hydroxylated α-cristobalite SiO₂(101) (single silanols, 4.9 OH/nm²), band of the bend of OH bonded to Si (mixed with the Si-O stretch of OH bonded to Si; the higher in wavenumber of 2 such; one mode per cell) at the reacting site before the step O-HfCl3* + HCOOH → O-HfCl2(O2CH)* + HCl (earlier: HfCl4 binds at O-H and loses Cl as HCl), simulation cell of 1.6 nm² / rev-vdW-DF2 (remark: not checked against measurements) / I_IR per cell (E ⊥ surface): 48 km/mol